{"formula": "CsGaOSe", "sg": "Pmm2", "xc": "TPSS", "near-Fermi-level density of states (DOS, window half-width ≈ 0.2 eV) [states/eV per atom]": 0.170, "average band velocity magnitude at E_F [10⁵ m/s]": 3.325}
{"formula": "wurtzite aluminium antimonide", "sg": "#186", "xc": "GW (G0W0 from PBE)", "theoretical band gap [eV]": 1.6, "measured": "AlSb (sphalerite, F-43m): band gap = 1.6 eV (298 K)"}
{"formula": "hexagonal GeSb4Te7", "sg": "P-3m1", "case": "-1% biaxial strain in the (0001) plane", "xc": "rev-vdW-DF2", "strain along the (0001) plane normal [%]": 1.096}
{"formula": "Pb3SeTe2", "sg": "#187", "case": "lattice parameters set to Ca3SeTe2 values", "xc": "rev-vdW-DF2", "C33 [GPa]": 109.3, "C44 [GPa]": 45.37}
{"formula": "lithium copper indium sulfide (LiCuIn2S4)", "sg": "#82", "xc": "PET-OMAD-S (machine-learned potential)", "volume [A^3/atom]": 21}
{"formula": "TlY2CuS4", "sg": "Cmcm", "xc": "r2SCANh", "theoretical band gap [eV]": 1.6}
{"formula": "potassium lithium selenide (K5LiSe3)", "sg": "#189", "xc": "GGA-PBE", "electron band mass [mₑ]": 0.30}
{"formula": "hafnium tantalum zirconium nitride (HfTaZrN3)", "sg": "#156", "xc": "PET-OMat-S (machine-learned potential)", "remark": "without LO-TO splitting", "highest optical phonon frequency at Γ [1/cm]": 532}
{"formula": "NiAl", "sg": "R-3m", "xc": "LDA", "mass density [g/cm^3]": 5.989, "average nearest-neighbor distance [Å]": 2.457, "lattice parameter a [Å]": 2.681, "lattice parameter c [Å]": 11.45, "avg. NN distance at the Al site (12 neighbors) [Å]": 2.569, "measured": "NiAl (Pm-3m): density = 5.86 g/cm³"}
{"formula": "scandium orthoaluminate", "sg": "#155", "xc": "r²SCAN", "remark": "doubtful", "hole effective mass m_h* harmonically averaged over directions [mₑ]": 1.741}
{"formula": "GaVCGe", "sg": "R3m", "xc": "revPBE", "magnetic moment [μB per atom]": 0.1}
{"formula": "lead hafnium niobium oxide (Pb3HfNb2O9)", "sg": "#65", "case": "-1.2% biaxial strain parallel to (001)", "xc": "SevenNet-0 (machine-learned potential)", "total energy per atom referenced to zero strain [meV/atom]": 4.220, "direction-averaged in-plane stress σ_ip (positive for tension) [GPa]": -4.097}